Crystal & Space group & System & Functional & Remark & Result \\
\hline
InGaZnO$_4$ (amorphous, low density, 4.75 g/cm³) & - & Ga atom (bonded to 4 O; 3.46 Å from the defect) at an O vacancy holding two H (charge 0; as two H on metals; the missing O was bonded to 1 In and 3 Zn; nearest metals Zn at 1.9 Å, In at 2.0 Å, Zn at 2.1 Å, Zn at 2.9 Å and Zn at 3.1 Å) & r2SCAN & not checked against measurements; a learned potential made the glass; with the core hole its sign may differ & initial-state ΔBE(Ga 1s) vs. the Ga mean in the defect-free film -0.01 eV; initial-state contribution to the Ga 1s binding energy shift, referenced to the same atom with no defect present -0.08 eV \\
aqueous cleavage of the Si-N bond of SiH3-NHSiH3 (a cluster model of hydrogen-rich nitride or polysilazane) by F⁻ & - & 3 additional explicit H₂O, etchant at 1 mol L⁻¹, associative reaction path & B3LYP-D4/C-PCM & this method missed its lab check; rough, as its top isn't a saddle; ωB97M-V's Si-N barriers are far below those from measured etch rates & Gibbs free energy increase at 25 °C between the two points that define the ωB97M-V barrier 87.8 kJ mol⁻¹ \\
otherwise H-passivated Si(001)-2×1 surface with non-rebonded SB steps & - & reaction SiH2(g) → SiH2* (addition to dangling bonds; the Si atom bridges the two sites) at two neighbouring atoms of a step's edge (bare Si and bare Si), slab model with a 4.73 nm² lateral cell & r2SCAN+rVV10 & a structure isn't fully relaxed; its electronic state is in doubt; one of the step's bonds has already formed & zero-point vibrational energy (ZPVE) correction to the adsorption energy of the reactant before it reacts 0.14 eV \\
rs-Al$_{0.75}$Sc$_{0.25}$N doped with 12.5% O (anion-site basis) and containing 4.17% compensating cation vacancies (cation-site basis) & - & fully relaxed, single Al$_{34}$Sc$_{12}$N$_{42}$O$_6$ SQS & LDA & not checked against measurements & a-axis lattice constant 4.132 Å \\
reaction of the [Ga(C$_6$H$_4$O$_2$)(H$_2$O)$_4$]⁺ cation with the C$_6$H$_4$O$_2$²⁻ dianion in water to produce [Ga(C$_6$H$_4$O$_2$)$_2$(H$_2$O)]⁻ plus 3 H$_2$O & - & ligand, in any protonation state: catecholate & r2SCAN-D4/SMD//B3LYP-D4 with no outer waters & the same calculation in ωB97M-V/SMD missed its lab check; the method's mean absolute error on like measurements is 8.8 log units & base-10 logarithm of the binding constant K at 25 °C 33.4 \\
Co2 cluster on Ru(0001) & - & minimum-energy configuration found, non-reacted with the surface & r2SCAN+rVV10 & this method missed its lab check; the reference is hcp Co, though this method puts fcc lower & energy per atom above the bulk-metal reference 0.77 eV \\
the reaction SiI2* → SiI* + I* on Si-terminated C49-TiSi2(021) (axes a < c < b) & - & - & RPBE//rev-vdW-DF2 & an adsorbate has partly split; the saddle has no imaginary mode on a rigid slab & forward barrier E$_a$,fwd, referenced to the adsorbed reactant 0.01 eV \\
AlN & P63mc & wurtzite structure, in uniaxial strain normal to (11-20), lateral lattice held & r2SCAN & past the first instability in r2SCAN & bond distance r_Al–N (bond with the largest elongation, ε$_{tensile}$ = 24%) 2.173 Å; bond distance r_Al–N (bond with the largest elongation, ε$_{tensile}$ = 27%) 2.218 Å; bond distance r_Al–N (bond with the largest elongation, ε$_{tensile}$ = 30%) 2.267 Å; bond distance r_Al–N (bond with the largest elongation, ε$_{tensile}$ = 33%) 2.315 Å; bond distance r_Al–N (bond with the largest elongation, ε$_{tensile}$ = 36%) 2.364 Å \\
EtOH adsorbed on hydroxylated α-Al2O3(0001), with 15.3 bridging OH per nm² & - & coverage 0.73 per nm², intact & RPBE-D3//r2SCAN+rVV10 & not checked against measurements & adsorbate binding energy E$_b$ (more negative = stronger binding) -0.72 eV \\
zb-GaN:Mg,Si with Mg on 12.5% and Si on 12.5% of cation sites & - & fully relaxed, single Ga$_{36}$Mg$_6$Si$_6$N$_{48}$ SQS & r2SCAN & not checked against measurements & a-axis lattice constant 4.477 Å \\
Ti3B4 & Immm & (100) top surface, current along [010], single crystal with fully diffuse surfaces & r2SCAN + a Boltzmann size-effect model & not checked against measurements; its bulk resistivity comes from a calculation that missed its lab check & ρ(295 K) of a square wire, w = h = 5 nm 60.4 μΩ cm; ρ(295 K) of a square wire, w = h = 10 nm 38.5 μΩ cm; ρ(295 K) of a square wire, w = h = 20 nm 27.2 μΩ cm \\
monoclinic arsenic triselenide & - & O interstitial, Δμ$_i$ = 0 for all elements, relative to the elemental phases & r2SCAN+rVV10 with HSE06 band edges & a lower state may be missing; not checked against measurements & defect formation energy at mid-gap -0.68 eV; equilibrium charge state for a mid-gap Fermi level 0.00 e \\
hydroxylated m-HfO$_2$($\bar{1}$11) with terminal and bridging OH coverages of 2.3 and 2.3 nm⁻² & - & C atom (bonded to H, 2 C and Co; one of 5 alike) of intact adsorbed CoCp(CO)2, areal coverage of 0.76 per square nanometer & r2SCAN ΔSCF on r2SCAN+rVV10 geometries & not checked against measurements; a bond of the surface opens & initial-state part of the C 1s shift (relative to C bonded to H, 2 C and Co in gaseous CoCp(CO)2) 0.06 eV \\
N(CH$_3$)$_3$(ads) → CH$_3$N(CH$_2$)CH$_3$(ads) + H(ads) on RhAl(110) with mixed Al/Rh termination & - & - & harmonic transition-state theory on RPBE//rev-vdW-DF2 & - & log10(k$_f$/s⁻¹) at 200 °C 3.4; log10(k$_f$/s⁻¹) at 300 °C 5.0; log10(k$_f$/s⁻¹) at 400 °C 6.1; log10 of the site-normalized backward rate constant in s⁻¹ at unit coverages, 300 °C 6.2; log10 of the reactive uptake coefficient per gas-surface collision at T = 300 °C -11.4 \\
lone tin atom on a free-standing one-layer 1H-WSe$_2$ membrane with one vacant Se column (two Se atoms missing) & - & adatom binding site, substrate supercell of 79 atoms & HSE06+rVV10 on r2SCAN+rVV10 geometries & - & highest occupied molecular orbital (HOMO) energy with respect to the vacuum on the atom's side of the sheet -5.13 eV; LUMO energy relative to the vacuum level on the atom's side -4.19 eV \\
alpha-quartz silica & - & H interstitial next to C replacing O, total magnetic moment 0 μB for q = +1 and 1 μB for q = 0 & HISS & such values missed their lab check & vertical PL energy, conduction band electron captured by the defect at q = +1 5.56 eV; vertical optical ionization energy, electron to the conduction band, initial charge state 0 7.94 eV; E$_{em}$ for hole capture at q = 0 (vertical, if radiative) 1.04 eV; vertical photoionization energy for hole emission from charge state +1 3.41 eV \\
β-silicon nitride & P6$_3$/m, #176 & Hf replacing Si, total magnetic moment 1 μB for q = -1 and 0 μB for q = -2 & HSE06 + one-dimensional multiphonon theory & such values missed their lab check badly, and real capture can be far faster & electron trapping cross-section at room temperature, direct multiphonon mechanism, trap charge -1 before capture 1.2e-17 cm²; electron trapping cross-section at 150 K, direct multiphonon mechanism, trap charge -1 before capture 1.3e-18 cm²; electron trapping cross-section at 450 K, direct multiphonon mechanism, trap charge -1 before capture 3.7e-17 cm²; direct multiphonon electron capture coefficient at room temperature for the defect in charge state -1 1.7e-10 cm³/s; thermal activation energy of σ$_n$ near 300 K, electron capture at q = -1 0.08 eV \\
monoclinic HZO & Pc, #7 & S replacing O, polar orthorhombic phase, Hf and Zr in alternate (001) planes, charge 0, on the O site with 2 Hf at 2.04 to 2.14 Å and 1 Zr at 2.17 Å, atom: Zr with 6 O at 2.03 to 2.34 Å and 1 S at 2.50 Å, 2.5 Å from the defect & PBEsol ΔSCF on r2SCAN geometries & such values missed their lab check, which had only other elements & ΔE$_B$(Zr 3d) relative to the perfect crystal -0.36 eV \\
OH adsorbed on monolayer WSe$_2$ (freestanding) & - & molecular adsorption, coverage 0.66 nm⁻² & rev-vdW-DF2//r2SCAN+rVV10 & not checked against measurements & adsorbate binding energy E$_b$ (more negative = stronger binding) -0.81 eV \\
gaseous SnH(SiH3) & - & name: hydrido(silyl)tin & ωB97X-D3(BJ) & - & centre-to-ligand Sn–H distance 1.762 Å; Sn–Si interatomic distance 2.601 Å; bond angle ∠(H–Sn–Si) 88 deg \\
bond scission of adsorbed CH$_2$C that gives CHC* and H* on molybdenum (111) & - & - & rev-vdW-DF2 & - & length of the breaking C-H bond in the transition state 1.48 Å; absolute value of the transition-state imaginary frequency, frozen slab 818 cm⁻¹; transition-state net Bader charge of the adsorbate -1.54 e; ZPVE correction to the forward barrier height -0.17 eV \\
metathesis reaction BF$_3$ + BCl$_3$ → BClF$_2$ + BCl$_2$F in the gas phase & - & - & ωB97M-V//ωB97X-D3(BJ) & not checked against measurements & heat of reaction ΔH at 298 K 2.5 kJ mol⁻¹; ΔG of reaction at 100 °C and 1 bar -4.5 kJ mol⁻¹; ΔG of reaction at 200 °C and 1 bar -6.4 kJ mol⁻¹; ΔG of reaction at 300 °C and 1 bar -8.3 kJ mol⁻¹; ΔG of reaction at 400 °C and 1 bar -10.2 kJ mol⁻¹ \\
H-terminated Si(001)-(2×1) apart from the reaction site, with one subsurface C atom directly below the reaction site & - & reaction Si2H6(g) → SiH3* + SiH3* (dissociative adsorption) at the two atoms of one dimer (bare Si and bare Si), slab model with a 2.36 nm² lateral cell & HSE06-D3(BJ)//r2SCAN+rVV10 & not checked against measurements & precursor-state adsorption energy before reaction (negative = bound) -0.70 eV; product energy referenced to the separated reactants -2.92 eV \\
reaction chain-C6* → CCCCC* + C* on Ru/Si-terminated CsCl-type RuSi(110) & - & chain-C6: a chain of bare carbon atoms & harmonic transition-state theory on optB88-vdW//rev-vdW-DF2 & the same calculation in rev-vdW-DF2 missed its lab check on barriers; the surface itself rearranges; a much lower path may exist & log10(k$_f$/s⁻¹) at 200 °C -7.4; log10(k$_f$/s⁻¹) at 300 °C -3.8; log10(k$_f$/s⁻¹) at 400 °C -1.3; log10 of the site-normalized backward rate constant in s⁻¹ at unit coverages, 300 °C 2.1 \\
bare anatase TiO2(001) & - & etch step CH3F(g) → CH3 (on 1 O) + F (on 1 Ti) (CH3F breaking its C-F bond), 1.28 nm² cell & rev-vdW-DF2//r2SCAN+rVV10 & not checked against measurements; a higher saddle may lie on the way; the saddle covers only a later part of the step & reaction barrier with respect to the adsorbed reactant 1.15 eV; ΔE$_{TS}$ (relative to the separated reactants) 0.60 eV \\
wurtzite AlN with B on 8.33% of the cation sites, with the dopants filling adjacent basal planes in turn & - & stress-free, Al44B4N48 cell, uniform polarization reversal through the layered hexagonal structure & PBEsol & - & half of the polarisation reversal 2P_s along the c-axis 138.5 μC cm⁻² \\
amorphous InGaZnO_x (In/Ga/Zn molar ratio 1/1/2) & - & O atom (bonded to 2 In and 2 Zn at 2.00 to 2.40 Å), quenched, defect-free, sample ID 2 & r2SCAN & such values missed their lab check; a learned potential made the glass & ¹⁷O quadrupole coupling constant (C_Q) -2.19 MHz; asymmetry parameter η of the electric field gradient tensor 0.40 \\
Ca–Ni pair (neutral atoms, isolated) & - & collision: head-on, energy: CM frame, electronic state: lowest found & scalar-relativistic MP2 & not checked against measurements; far from CCSD(T), as second order isn't enough & distance of closest approach at 1 eV 1.480 Å; distance of closest approach at 3 eV 1.421 Å; distance of closest approach at 10 eV 1.298 Å; distance of closest approach at 30 eV 1.131 Å \\
oxygen vacancy (V_O) close to the interface between amorphous Al$_2$O$_3$ and amorphous InGaZnO$_4$ & - & 1.4 Å into the amorphous Al2O3 from interface 2, total charge +2, reaction: H in the O vacancy + H on a nearby anion → the vacancy + H2 & HSE06 + transition-state theory with a kT/h prefactor & one path at one site in one model; the start differs between HSE06 and r2SCAN; not checked against measurements & log10 of the ZPE-corrected forward rate constant in s⁻¹ at 125 °C -3.7; log10 of the ZPE-corrected forward rate constant in s⁻¹ at 400 °C 3.3 \\
clean Ru(0001) vs. amorphous HfO$_2$ with 6.7 OH/nm² & - & initial uptake of tricarbonyl(trimethylenemethane)ruthenium after the inhibitor butylphosphonic acid (100 Pa; a layer with a one-molecule gap in each cell wherever it stays), P$_{prec}$ = 10 Pa & transition-state theory on rev-vdW-DF2//r2SCAN+rVV10 (no better than guessing on published processes) & this method missed its lab check on sticking probabilities; first steps on ideal surfaces, not a film's selectivity; one patch of a glass that a learned potential made; the limits are for a further step that takes 1 s or no time; this approach missed its lab check on selectivity; uptake on HfO2 may be too high; uptake on Ru(0001) is rough & lower limit of log10 of the uptake-rate ratio Ru(0001)/HfO$_2$ at 150 °C -17.3; lower limit of log10 of the uptake-rate ratio Ru(0001)/HfO$_2$ at 250 °C -13.9; upper limit of the log10 uptake-rate ratio Ru(0001)/HfO$_2$ at 150 °C -13.4; upper limit of the log10 uptake-rate ratio Ru(0001)/HfO$_2$ at 250 °C -8.6 \\
orthorhombic hafnium monosilicide(111) slab & Pnma, #62 & outer planes as cut: Hf/Si/Hf/Si at depths of 0.0/0.3/0.4/1.1 Å, axes: 6.9 × 3.8 × 5.2 Å & rev-vdW-DF2 & not checked against measurements & work function Φ 3.82 eV \\
molybdenite (molybdenum disulfide) & P6$_3$/mmc, #194 & Ni replacing Mo & HSE06 & a charge may not be stable; less sure for a partly filled d or f shell; a lower state may be missing; this method missed its lab check & (-/0) CTL above the VBM 0.48 eV; (-/0) CTL below the CBM 0.97 eV; (2-/-) CTL above the VBM 1.29 eV; (2-/-) CTL below the CBM 0.16 eV; (4-/2-) CTL above the VBM 1.31 eV; (4-/2-) CTL below the CBM 0.14 eV \\